Computed values

In1 P1 S4 (I-4, no. 82), zinc on the indium site, 1 in 5
functional: PBEsol
unit-cell edge length a: 5.565 Å
c lattice constant: 9.038 Å
average distance from the impurity site to the 4 nearest atoms: 2.338 Å
change in average atomic volume: -2.119 %

Ge2 N4 Si1 (Cc, no. 9), neutral interstitial nitrogen, 28-atom cell
functional: PBEsol
net spin magnetization integrated over the cell: 1 Bohr magnetons
maximum local spin moment: 0.311 Bohr magnetons

WGeSi (I4mm), (100) surface, 8.1 Å film
functional: PBE
remark: doubtful: it includes the strain energy of another functional's geometry
surface energy σ: 2.23 J m⁻²

ZnCdHg10Te12 (zinc cadmium mercury telluride) (P1, no. 1)
functional: PET-OMAD-S (machine-learned potential)
v_t (polycrystal): 1.232 km/s
Debye temperature from elastic constants: 132.7 K